Computed values

When the TiF<sub>4</sub>/monoclinic HfO<sub>2</sub>(-111) adsorption system, bare surface (associative (non-dissociative) adsorption at 0.76 nm⁻²) is calculated with r²SCAN+rVV10, the shortest bond from adsorbate F to surface Hf is 2.12 Å, the shortest bond from adsorbate Ti to surface O is 1.82 Å and the largest change in Ti-F bond length on adsorption is 0.311 Å.